Simulation summary

bilayer α-In2Se3 with AcBbA BcCaB stacking (tetrahedral sides facing each other), biaxial strain of +1%, stacking sequence read from the bottom up, capital letters denote anions
functional: rev-vdW-DF2
remark: not checked against measurements; a layer's own planes slip at some shifts, so it may keep its form only by symmetry; sensitive to the choice of valence shells
van der Waals gap (distance between facing atomic planes): 3.003 Å

0°-aligned WS2/WS2 bilayer (bottom layer AbA, top layer BcB), stacking sequence read from the bottom up, capital letters denote anions
functional: LDA
remark: not checked against measurements
van der Waals gap (distance between facing atomic planes): 2.934 Å
potential step (top vacuum minus bottom vacuum): -79.9 mV
in-plane rigid-layer mode frequency: 19.7 cm⁻¹
rigid-layer LBM frequency: 29.6 cm⁻¹
ΔE_VB at K (two highest valence bands): 92 meV
⟨φ⟩_top − ⟨φ⟩_bottom (layer averages of the electrostatic potential at the atoms): -78.7 mV